| compound | space group | case | functional | remark | result |
|---|---|---|---|---|---|
| H3O⁺-mediated Si–N hydrolysis in the SiN_x cluster model SiF3-NHSiH3 in aqueous acid | - | 2 further explicit waters, etchant at 1 mol/L, associative path | PBE0-D3(BJ)/SMD//B3LYP-D4 | this method missed its lab check; ωB97M-V's Si-N barriers are far below those from measured etch rates | Gibbs free energy barrier at 25 °C (largest rise from the reactants or any preceding minimum) 53.1 kJ mol⁻¹; log10 of the pseudo-first-order Eyring rate constant per bond in s⁻¹ at 25 °C and 1 mol/L etchant 3.5 |
| hydrolysis of the Ge-Ge bond in Ge(GeH3)(OH)F-GeH3 (a cluster model of germanium) in aqueous solution | - | 3 further explicit waters, in pure water, associative path | B3LYP-D4/C-PCM | this method missed its lab check; ωB97M-V's barriers for Ge and SiGe are far above those from measured etch rates | Gibbs free energy increase at 25 °C between the two points that define the ωB97M-V barrier 147.6 kJ mol⁻¹ |
| monoclinic HfO2 | - | palladium substitutional on hafnium (Pd_Hf), charge -1, spin 1/2, about C1 symmetry, nucleus: O with 3 Hf at 2.07 to 2.18 Å and 1 Pd at 2.24 Å, 2.24 Å from the atom with the most spin | r2SCAN on HSE06 geometries | - | nuclear quadrupole coupling constant of ¹⁷O -2.12 MHz; Voronoi spin population of the atom 0.106 electrons |
| gaseous HfCl(OMe)3 | - | name: chlorotrimethoxohafnium | binary-encounter-Bethe (BEB) theory on G0W0 levels//ωB97X-D3(BJ) | not checked against measurements | total electron impact ionisation cross-section at 100 eV 21.9 Å²; total electron impact ionisation cross-section at 200 eV 17.8 Å²; total electron impact ionisation cross-section at 500 eV 10.6 Å²; total electron impact ionisation cross-section at 1000 eV 6.47 Å² |
| Zn2SnO4 | P4122 | interstitial Cu, in the growth that favours it most, with chemical potentials relative to the elements of 0 eV for Cu | r2SCAN with HSE06 band edges + a hydrogenic model with r2SCAN's band mass | a lower state may be missing; not checked against measurements | charge-state 0 formation energy (EF at the VB maximum) 2.90 eV |
| Si(100)-(2×1), with one Cl on each dimer atom | - | etch step (*Ge)2(*SiCl)SiCl + Cl(g) → (*Ge)(*SiCl)SiCl2 + *Ge• (Cl• breaking the Si-Ge back bond, from the Si side; Ge in place of two of the site's Si neighbours), 1.18 nm² cell | r2SCAN+rVV10 | the saddle covers only part of the step; the saddle may be that of another motion; without the halogen atom's spin-orbit coupling | ZPE correction to the transition-state energy (vs. separated reactants) 0.01 eV |
| amorphous In-Ga-Zn-O (In:Ga:Zn = 2:1:2) | - | O atom (neighbours In at 2.06 Å (which has 4 O), In at 2.10 Å (6 O), In at 2.23 Å (5 O); 2.81 Å from the defect) at interstitial H (charge -1; as H on metal; nearest metals Zn at 1.6 Å, In at 1.9 Å, Ga at 3.4 Å, Zn at 3.5 Å and Zn at 3.5 Å) | HSE06 on r2SCAN geometries | such values missed their lab check; a learned potential made the glass; usually not the lowest form at this charge | NQCC C_Q for ¹⁷O 2.89 MHz; asymmetry parameter of the nuclear quadrupole interaction 0.17 |
| Ti adatom on Si/Ti-terminated C54 TiSi2(100) | - | ideal cut, with a the shortest axis and c the longest | DFT-r2SCAN | not checked against measurements; a lower path may exist; may depend on the cell's size; may not be converged with the cell's size; uses lower magnetic states in which it wasn't relaxed; this ideal face wouldn't be stable in equilibrium; the path runs obliquely to this direction | attempt frequency ν0 (Vineyard) along [0-11] 220 THz; absolute value of the imaginary vibrational frequency at the transition state, along [0-11] 2.5 THz |
| amorphous Al2O3 with 7.2 F/nm² | - | ligand transfer F* + Al(C2H5)3 → C2H5* + AlF(C2H5)2, which hands C2H5 to a top Al atom (originally bonded to 2 O and 2 F), 1.11 nm² cell | rev-vdW-DF2//r2SCAN+rVV10 | r2SCAN+rVV10 missed its lab check on barriers; a higher saddle may lie on the way; a more strongly bound state lies off this path; one patch of a glass that a learned potential made; the surface is metastable, as it has a lower form | largest cumulative energy rise from any state to a later one on the reaction and desorption pathway 1.29 eV |
| 4H-polytype SiC, (0001) surface with bilayer steps, remaining dangling bonds terminated by H | - | reaction SiH3CH3(g) → SiH2CH3* + H* (dissociative adsorption) at two neighbouring atoms of a step's edge (bare C and bare C), 2.62 nm² cell | r2SCAN+rVV10 | - | formed Si-C bond length in the final state (FS) 1.93 Å; formed H-C bond length in the final state (FS) 1.10 Å |
| Mn-on-W substitution at the tetragonal-WSi2(110)/3C-SiC(111) coincidence interface, Si-terminated on the SiC side | - | one solute atom per 0.71 nm², matched at 4:9 surface cells, rotated by 0.2°, SiC strained by -1.7% and -2.5% | DFT-PBEsol | not checked against measurements; an idealized interface, with no sites tried inside the SiC | energy change on moving the solute from a substitutional site in bulk WSi2 to the most stable segregation site -1.22 eV |
| amorphous Ga-Zn-O with Ga:Zn = 1:2 | - | O atom (bonded to 2 Ga and 1 Zn; 2.88 Å from the defect) at an O vacancy (charge 0; the missing O was bonded to 3 Ga and 1 Zn; nearest metals Ga at 1.6 Å, Ga at 1.7 Å, Ga at 2.1 Å, Zn at 2.4 Å and Ga at 3.1 Å) | LAK on r2SCAN geometries | such values missed their lab check; a learned potential made the glass | NQCC C_Q for ¹⁷O 5.21 MHz |
| dissociation of adsorbed NH3 into adsorbed NH2 and H on Al(CH3)-precovered Al/Co-terminated CoAl(110) (6.6 Al(CH3)/nm²) | - | 0.91 nm² cell | optB88-vdW//rev-vdW-DF2 | not checked against measurements; the layer rearranges into a higher form than its reference, and a lower one may exist | reaction energy at infinite separation of the adsorbed species 0.10 eV |
| bare Ge(100) slab with p(2×2) dimer buckling | - | S atom (in SH; bonded to H, and to Ge of the surface) of the adsorbed product of the step H2S → SH* + H* (H2S dissociates at a bond to H), coverage 0.78 per nm² | HSE06 ΔSCF on r2SCAN+rVV10 geometries | not checked against measurements; the product may have lower forms | sulfur 2p3/2 core-electron binding energy shift (ΔCEBE) from S bonded to 2 H in gaseous H2S -3.48 eV |
| the reaction Ru(PF3)5* → Ru(PF3)4* + PF3* on Ru(0001) precovered with 5.0 O per nm² | - | 1.59 nm² cell | r2SCAN+rVV10//rev-vdW-DF2 | the same calculation in rev-vdW-DF2 missed its lab check on clean surfaces' barriers; the barrier may be too high, as the path starts above the reactants' lowest state; the clean surface's value is doubtful; further bonds break past the saddle | coverage-induced shift of the transition-state energy from its clean-surface value, both relative to the gas phase 1.10 eV |
| hydroxylated α-cristobalite SiO2(101) (single silanols, 4.9 OH/nm²) | - | O atom (in C9H17N2O3Ti; bonded to C and O) of the adsorbed product of the step O-Ti(C5H5)(NMe2)2* + O3 → O-Ti(NMe2)2(C5H5O3)* (earlier: TiCp(NMe2)3 binds at O-H and loses NMe2 as HNMe2), coverage 0.61 per nm² | r2SCAN ΔSCF on r2SCAN+rVV10 geometries | its lab check passed, but had no case like this; the product may have lower forms | O 1s core-level shift excluding final-state screening, relative to the same line of the substrate 1.81 eV |
| substrate-free Hf0.5Zr0.5O2 film with a thickness of 6 cation layers, cut parallel to the (111) plane of the polar Pca21 crystal | - | polar axis c, Hf and Zr in alternate planes, with 1 × (OH⁻ added on the positive face and H⁺ added on the negative face), doped with 2 N for O and 1 O vacancy per 45 Å² cell, dopants in the outermost cation layer at the polarization's negative face | one-shot HSE06 on r2SCAN+rVV10 orbitals and geometries | the same calculation in r2SCAN+rVV10 missed its lab check; includes a lasting rearrangement of the host | energy change on dopant segregation from the middle of the slab (negative if energetically preferred) -0.686 eV per N |
| CdTe | F-43m | in biaxial tension in (110), equal strains in the plane, free along its normal | DFT-r2SCAN | - | ΔV/V0 at 0.8% biaxial strain 0.9 %; ΔV/V0 at 2% biaxial strain 2.2 %; ΔV/V0 at 4% biaxial strain 4.7 %; ΔV/V0 at 6% biaxial strain 7.4 %; ΔV/V0 at 8% biaxial strain 10.3 %; ΔV/V0 at 10% biaxial strain 13.5 % |
| wurtzite GaN | P63mc | Sn on Ga's site next to interstitial F, in its lowest form at each charge | DD-r2SCAN | not checked against measurements | algebraically smallest eigenvalue of Pij, the elastic dipole tensor, in the 0 charge state (positive if the crystal expands) 16.9 eV; P2 (q = 0), elastic dipole tensor eigenvalue with P1 ≤ P2 ≤ P3 (positive for expansion) 17.6 eV; largest principal value of the elastic dipole tensor in charge state 0 (positive for lattice expansion) 19.3 eV |
| GaP | F-43m | In on Ga's site at the P core of the 30° Shockley partial, Burgers vector 1/6⟨112⟩, line along ⟨110⟩, glide plane (111), core structure: glide set, with its core atoms paired along the line, one defect per 15.4 Å of line | HSE06 on r2SCAN geometries | the same calculation in r2SCAN missed its lab check in Si | dislocation binding energy of the defect with charge 0, positive if attractive 0.25 eV |
| amorphous In-Ga-Zn-O (In:Ga:Zn = 3:1:1) | - | In atom (neighbours O at 2.10, 2.15, 2.16, 2.20, 2.25 and 2.32 Å; nearest metal In at 3.14 Å; 4.61 Å from the defect) at an O vacancy holding one H (charge 0; as H on metal; the missing O was bonded to 1 In and 3 Zn; nearest metals Zn at 2.0 Å, Zn at 2.0 Å, In at 2.2 Å, Zn at 2.8 Å and In at 3.0 Å) | LAK on r2SCAN geometries | not checked against measurements; a learned potential made the glass; it may ionize in a larger cell; the isotropic part lacks core polarization; this form is never the stable one in HSE06 | isotropic hyperfine parameter a for In-115 76.0 MHz; smallest-magnitude principal value of the ¹¹⁵In hyperfine tensor 71.0 MHz; ¹¹⁵In hyperfine interaction along the principal axis of second-strongest coupling 72.0 MHz; ¹¹⁵In A-tensor principal value (largest by absolute value) 84.0 MHz |
| GaN (P63mc) with As on 2.78% of the N sites (1.2×10²¹ cm⁻³) | - | periodic array of neutral dopants, at the undoped r2SCAN lattice, no spin-orbit coupling | TASK on r2SCAN geometries | not checked against measurements | conduction band velocity normalized to the undoped band's at the level one electron per dopant would reach (corrected for the dopant array's band folding) 0.99; unfolded conduction-band spectral weight at the Fermi level expected for one electron per dopant 94 %; relative As weight in conduction-band states at the one-electron-per-dopant filling level 0.7 %; pre-doping CB weight on the replaced atom at EF for 1 e⁻ per dopant 1.8 % |
| B diffusion along the Σ3 (110) twist grain boundary in bcc W | - | - | DFT-r2SCAN | this method missed its lab check | Ea along [1-12], with any defect formation energy included 2.04 eV; Ea along [1-1-1], with any defect formation energy included 2.57 eV; activation energy in the easiest direction minus the bulk value 0.35 eV; Qgb,min − Q_bulk + E_seg -1.30 eV |
| C | Fd-3m | cobalt substitutional (Co_C), charge -1, spin 1, about C3v symmetry | r2SCAN on HSE06 geometries | - | net unpaired spin on all carbon atoms combined 0.85 electrons; net unpaired spin on all cobalt atoms combined 1.15 electrons |
| surface reaction SiCl(CH3)3_ads → SiCl(CH3)2_ads + CH3_ads over Ni(111) | - | - | RPBE//rev-vdW-DF2 | not checked against measurements | reaction energy at infinite separation of the adsorbed species 0.09 eV |
| Aurivillius-phase SrBi2Ta2O9 | Cmc21 | interstitial Pt | DFT-HSE06 | a lower state may be missing; spin-orbit coupling matters here, and is left out; less sure for a partly filled d or f shell; an unsure finite-size correction; the carriers may be the host's own; a charge may not be stable; the host's gap is unsure; this method missed its lab check | E(4+/5+) - E_VBM 0.40 eV; E_CBM - E(4+/5+) 3.35 eV |
| gas-phase dissociation NbCl5(NHMe2)⁺ (in loosely held pieces) → NbCl5⁺ + HNMe2 | - | - | ωB97M-V//ωB97X-D3(BJ) | not checked against measurements | reaction energy for dissociation at 0 K 2.56 eV |
| amorphous Ga-Zn-O with Ga:Zn = 2:1 | - | Ga atom (bonded to 4 O at 1.83 to 1.93 Å), defect-free, quenched sample 7 | r2SCAN with semicore states | such values missed their lab check; a learned potential made the glass; the sign means little, as η is near 1 | nuclear quadrupole coupling constant C_Q of ⁷¹Ga 20.8 MHz |
| α-Ga2O3 (R-3c) with Cl on 1.04% of the O sites (6.5×10²⁰ cm⁻³) | - | periodic array of neutral dopants, at the undoped r2SCAN lattice, no spin-orbit coupling | DFT-r2SCAN | the same calculation in HSE06 missed its lab check | Drude effective mass in the c direction of the dopant-free host with the same number of electrons in rigid bands 0.385 m_e; in-plane (⊥ c) electron optical mass for the rigid-band host at equal carrier concentration 0.368 m_e |
| the reaction CH3* → CH2* + H* on Si-terminated CoSi2(111) precovered with 5.4 CH3 per nm² | - | 1.12 nm² cell | harmonic transition-state theory on rev-vdW-DF2 | this method missed its lab check on clean surfaces' barriers; the surface itself rearranges; counts from the reactant's rearranged layer | log10 of the reverse rate constant in s⁻¹ at 300 °C, per site at unit coverages 8.5 |
| C on Hf's site near the interface of monoclinic HfO2(001) on amorphous SiO2 | - | 0.4 Å into the monoclinic HfO2 from interface 2, at a site bonded to 7 O | HISS | one site in one model; includes a wider rearrangement of the stack; involves a charge at which the stack's own anions bond to each other; the same calculation in HSE06 missed its lab check | defect effective U parameter centered on charge state +1 -0.05 eV |
| O vacancy near the interface of the (001) face of monoclinic ZrO2 on amorphous SiO2 | - | 0.2 Å into the monoclinic ZrO2 from interface 1, total charge 0, reaction: the O vacancy + H2 → 2 H on its cations | DFT-HSE06 | one path at one site in one model; not checked against measurements | formation energy of the initial state from the neutral site and gas-phase H2 0.01 eV; energy at the top of the minimum-energy path relative to the unreacted neutral site and isolated H2 0.71 eV; final-state energy relative to the isolated neutral site and gas-phase H2 -0.95 eV |